{"compound": "the aqueous cleavage of the Si-C bond of Si(OH)3-CH2SiH3 (a cluster model of SiC or SiCO) by F⁻", "system": "4 further explicit waters, etchant at 1 mol/L, associative path", "method": "PBE0-D3(BJ)/SMD//B3LYP-D4", "remark": "this method missed its lab check; the change with temperature is unreliable", "log10 of the Eyring rate constant per bond (s⁻¹) at 80 °C and 1 M etchant": -8.8}
{"compound": "amorphous Ta2O5 capacitor with TiN(001) electrodes", "system": "model's 39 Ti atoms bonded to six N in the electrode in a stack", "method": "PBEsol on r²SCAN geometries", "remark": "atoms' shifts narrowly missed their lab check; one small model of the interface", "average initial-state Ti 2p chemical shift from the mean binding energy in the electrode interior [eV]": -0.06, "lowest Ti 2p binding energy shift without final-state screening, with zero at the mean line in the electrode interior [eV]": -0.21, "highest initial-state Ti 2p chemical shift referenced to the mean peak position inside the electrode [eV]": 0.08}
{"compound": "carbon-doped oxide (SiCOH) with two CH3 for every three Si (amorphous Si27C18O45H54 model)", "system": "reaction Si-CH3 + H2S → Si-SH + CH4 of one molecule with one Si-CH3 bond, at one 1.85 Å bond picked as typical, with the attacked Si bonded to 3 O and 1 C, and the leaving C to 3 H and 1 Si at angles of 108°, 112° and 113° to the bond", "method": "r²SCAN+rVV10", "remark": "this method missed its lab check on reaction energies; the glass is a bond-switching model", "energy change on reaction (starting from the free gas and the empty glass, by-product lost to the gas phase, negative if energetically favoured) [eV]": -0.67}
{"compound": "thermal ALD of Rh on Rh(111) using sequential pulses of Rh(Me-amd)(CO)2, O3 and H2", "system": "doses: 10 Pa for 2 s then 100 Pa for 10 s then 100 Pa for 10 s, with 5 s purges, Me-amd: N,N'-dimethylacetamidinate", "method": "a mean-field microkinetic model on RPBE//rev-vdW-DF2 (worse than guessing on published processes)", "remark": "this model missed its lab check; depends on steps whose barriers are unknown; the model has no sink for the precursor's carbon, so any that stays limits growth; no sign that the precursor is stable; the window has gaps; near this end, growth that counts as self-limited may still rise with the dose", "top of the ALD temperature window over a 50 to 400 °C sweep [°C]": 175}
{"compound": "intermediate of the gas-phase silylation Pt(MeCp)(CH3)3 + SiH2Cl2 → Pt(SiHCl2)(MeCp)(CH3)2 + CH4", "system": "singlet, whose only reacting bonds are the old Pt-C and the new Pt-Si", "method": "r²SCAN-D4//ωB97X-D3(BJ)", "remark": "not checked against measurements", "298 K enthalpy referenced to the isolated reactants [kJ mol⁻¹]": 76.1}
{"compound": "amorphous InGaZnO_x (In/Ga/Zn molar ratio 10/1/1)", "system": "O atom (bonded to 3 In; 3.74 Å from the defect) at an O vacancy (charge +2; the missing O was bonded to 3 In; nearest metals In at 1.9 Å, In at 2.2 Å, In at 2.6 Å, In at 3.5 Å and In at 3.7 Å)", "method": "LAK on r²SCAN geometries", "remark": "such values missed their lab check; a learned potential made the glass; the structure isn't a minimum in HSE06; includes a lasting rearrangement of the glass", "NQCC C_Q for ¹⁷O [MHz]": 3.56}
{"compound": "Si", "space_group": "Fd-3m", "system": "B on Si's site at the intrinsic stacking fault on (111), charge 0, with its carrier, as in a heavily doped crystal, relative to its site in the bulk", "method": "r²SCAN (VASP)", "remark": "not checked against measurements; may be wrong, to judge by measurements", "site energy at 0.4 Å from the fault center (hexagonal stacking) [eV]": -0.006, "site energy at 2.8 Å from the fault center (hexagonal stacking) [eV]": -0.004, "site energy at 3.6 Å from the fault center (cubic stacking) [eV]": -0.035, "site energy at 5.9 Å from the fault center (cubic stacking) [eV]": -0.027, "site energy at 9.8 Å from the fault center (cubic stacking) [eV]": -0.004}
{"compound": "amorphous SiO2 with 4.1 OH per nm²", "system": "reaction O-H* + MoO2Cl2 → O-MoO2Cl* + HCl at a full inhibitor layer of hexamethyldisilazane (bound by SiMe3(NHSiMe3) + H* → SiC3H9* + SiC3H11N; 2.8 per nm²), less one molecule per cell,, 1.45 nm² cell, gas at 10 Pa", "method": "transition-state theory on rev-vdW-DF2//r²SCAN+rVV10", "remark": "not checked against measurements; one patch of a glass that a learned potential made; the slab has a lower form; with estimated vibrations", "Ea(from adsorbed state, 400 °C) in the Arrhenius rate law [eV]": 0.66, "log k (base 10, k in s⁻¹) for the surface reaction from the adsorbed state at 400 °C": 7.4, "log10 of the reverse rate constant in s⁻¹ at 400 °C": 9.0, "Arrhenius activation energy for desorption of the gaseous product at 400 °C [eV]": 0.35, "log10(k_des/s⁻¹) of the gaseous product at 400 °C": 12.5, "log10 of the reaction probability at 400 °C": -6.8}
{"compound": "SiO2 on the basal planes of 4H-SiC", "system": "mean line of the regular C atoms inside the 4H-SiC in a stack", "method": "PBEsol ΔSCF on HSE06 geometries", "remark": "one small model of the interface", "C 1s core-level binding energy referenced to the VBM of 4H-SiC and calibrated against one experimental peak [eV]": 282.26}
{"compound": "the gas-phase ion-pair formation e⁻ + Lu(OH) → Lu⁺ + OH⁻ + e⁻", "method": "B2GP-PLYP-D3(BJ)//ωB97X-D3(BJ)", "remark": "not checked against measurements", "thermochemical reaction threshold ΔE(0 K) [eV]": 9.52}
{"compound": "reaction AlH(Cp)* → AlH* + (Cp)* on Al-terminated Al3Ti(110)", "method": "rev-vdW-DF2", "remark": "this method missed its lab check; the saddle has no imaginary mode on a rigid slab", "forward activation barrier from the adsorbed reactant [eV]": 0.62}
{"compound": "amorphous SiOCN containing 11 atomic percent hydrogen (modeled as Si40O40N18C10H14)", "system": "reaction Si-O + H2 → Si-H + H-O of one molecule with one Si-O bond, at one 1.68 Å bond picked for a low transition state, with the attacked Si bonded to 2 O, 1 N and 1 C, and the leaving O to 2 Si at an angle of 153° to the bond", "method": "PBE0-D3(BJ) on r²SCAN+rVV10 geometries", "remark": "not checked against measurements; the glass is a bond-switching model", "energy of the molecular precursor state relative to the gas-phase molecule plus the empty glass [eV]": -0.17}
{"compound": "amorphous indium gallium zinc oxide (In:Ga:Zn = 4:2:3 in atomic ratio) with interstitial oxygen", "system": "at a site where it rests at charge 0 as a peroxide ion, with O bonded to Zn at 1.91 Å, In at 2.18 Å, and O bonded to In at 2.22 Å, In at 2.28 Å, In at 2.31 Å", "method": "HSE06 (relaxed in HSE06)", "remark": "a learned potential made the glass; not checked against measurements, and a related check on crystals missed; one site in one model", "double acceptor level (1-/2-) below Ec [eV]": 1.44, "double acceptor level (1-/2-) above Ev [eV]": 0.76}
{"compound": "adlayer of SiH3 on Si-terminated PtSi(011) (axes b < a < c)", "system": "1.58 nm² cell", "method": "r²SCAN+rVV10//rev-vdW-DF2", "remark": "not checked against measurements", "mean energy of formation per adsorbate from SiH4(g) and H2(g) at 0.6 per nm² [eV]": -1.05, "mean energy of formation per adsorbate from SiH4(g) and H2(g) at 2.5 per nm² [eV]": -1.07, "mean energy of formation per adsorbate from SiH4(g) and H2(g) at 3.8 per nm² [eV]": -1.05, "mean energy of formation per adsorbate from SiH4(g) and H2(g) at 5.1 per nm² [eV]": -1.03, "mean energy of formation per adsorbate from SiH4(g) and H2(g) at 5.7 per nm² [eV]": -0.94, "mean energy of formation per adsorbate from SiH4(g) and H2(g) at 6.3 per nm² [eV]": -0.84}
{"compound": "Hf(OEt)4 adsorbed on amorphous Al2O3 with 7.2 OH per nm²", "system": "coverage 0.45 per nm², intact", "method": "r²SCAN+rVV10", "remark": "one small patch, and a learned potential made the glass; the surface is metastable, as it has a lower form; a bond of the surface opens", "minimum Hf-O distance between adsorbate Hf and surface O [Å]": 2.32, "minimum O-Al distance between adsorbate O and surface Al [Å]": 1.84, "largest Hf-O bond length change upon adsorption [Å]": 0.314, "largest C-O bond length change upon adsorption [Å]": 0.029}
{"compound": "GaN(0001) with three OH and one H2O per four surface Ga atoms (one adsorbate on each)", "system": "band of the O-H stretch of OH bonded to Ga (3 modes per cell), 1.0 nm² cell", "method": "GGA-PBEsol", "remark": "not checked against measurements; the slab has an unscreened polarization field", "IR intensity per cell with the field normal to the surface [km/mol]": 25}